Task: estimate the r2SCAN result for the Sn_i^{0} defect in ordered Sn0.3125Ge0.625Si0.0625 (space group #156) (48-atom cell, chemical potentials of the pure elements) (remark: doubtful: it includes the strain energy of another functional's geometry).
Answer: defect formation energy 2.46 eV

Q: What does r2SCAN give for the V_S^{0} defect (next to 1 Cr, 1 Mg and 2 Mn) in Mg2CrMn3S8 (space group #166) (28-atom cell, chemical potentials of the pure elements) (remark: doubtful: it includes the strain energy of another functional's geometry)?
A: The defect formation energy is 1.99 eV.

Q: What does r2SCAN give for the Si_Ni^{0} defect (next to 8 Ni and 2 Si) in YNi11Si (space group #12) (26-atom cell, chemical potentials of the pure elements) (remark: doubtful)?
A: The defect formation energy is -0.87 eV.

Task: estimate the PET-MAD-S 1.6 (machine-learned potential) result for the S_i^{0} defect in CdZn5S5Se (space group #8) (36-atom cell, chemical potentials of the pure elements).
Answer: defect formation energy 1.71 eV